First-principles data

r²SCAN+rVV10 gives InNaSb4 (space group C2, #5) a mean atomic volume of 31.6 Å³ per atom.